Within r2SCAN, Hg3BeS2Se2 in Fmm2, #42 (+2% biaxial strain in the (001) plane, other dimensions held) is found to have a calculated band gap of 0.49 eV. Within r2SCAN, Cd3Ca2SrSe6 in C2, #5 is found to have a calculated band gap of 1.78 eV. Within PBEsol+DMFT, RhIrFeW in I-4m2, #119 is found to have a calculated band gap of 0.00 eV. InGa4PAs4 in R3m (+1.5% biaxial strain in the (0001) plane, other dimensions held) was studied in PBEsol+D3, where its calculated band gap equals 0.00 eV. TaAlO4 in Cmmm, #65 was studied in PBEsol0, where its calculated band gap equals 4.08 eV. InMgLiO3 in Imm2, #44 was studied in PBEsol, where its calculated band gap equals 2.59 eV. Within HSE06+D3(BJ), SnAl2MgO6 in P-3m1, #164 is found to have a calculated band gap of 1.59 eV. Sr2BN2H in R-3m, #166 was studied in HSE06, where its calculated band gap equals 4.05 eV. Within r2SCAN, RhGaLi2O4 in P2/m, #10 is found to have a calculated band gap of 1.95 eV. Au2BaSiTe3Se in Cm, #8 (on the lattice of BaAg2SiTe3Se) was studied in HSE06 (remark: doubtful), where its calculated band gap equals 0.40 eV. Within DD-RSH-CAM, TaScO4 in I-4m2, #119 (-1.5% uniaxial strain along [001]) is found to have a calculated band gap of 5.09 eV. Within HSE06+D3(BJ), NbIO4F2 in P1, #1 is found to have a calculated band gap of 4.72 eV. BiPdEr in F-43m, #216 was studied in LDA+U, where its calculated band gap equals 0.00 eV. CsLi2P in R-3m was studied in QSGW, where its calculated band gap equals 2.14 eV. Within LDA, CdAg2GeSe2Te2 in C2, #5 (remark: doubtful: the gap is so narrow that the bands may be crossed or inverted) is found to have a calculated band gap of 0.05 eV. Within r2SCAN, β-NaFeO2-type MgSiN2 (+1.6% biaxial strain in the (001) plane, other dimensions held) is found to have a calculated band gap of 4.43 eV. Measurements on unstrained MgSiN2 (Pna21) find a band gap of 5.6 eV (X-ray emission and absorption). Within HSE06, Cu2CdSnSSe3 in Cm is found to have a calculated band gap of 0.82 eV. Within r2SCAN+rVV10, TiRh2Al3 in P4/mmm (+1.5% biaxial strain in the (001) plane) is found to have a calculated band gap of 0.00 eV. Within HSE06, In2AlGaN4 in Pc, #7 is found to have a calculated band gap of 2.29 eV. Within BEEF-vdW, ZnCaBaCs2Se4 in Cm, #8 (+2% biaxial strain in the (010) plane) is found to have a calculated band gap of 1.51 eV. Within HSE06, P4SeTe5 in C2/m, #12 is found to have a calculated band gap of 0.00 eV. HfSnK2Se4 in P2/m, #10 (+3.38% shear strain between [100] and [010]) was studied in r2SCAN, where its calculated band gap equals 0.22 eV. SnPb2SiO8 in P2/m was studied in HSE06, where its calculated band gap equals 1.64 eV. Within LDA, ScMgNS in P4/mmm, #123 is found to have a calculated band gap of 0.54 eV.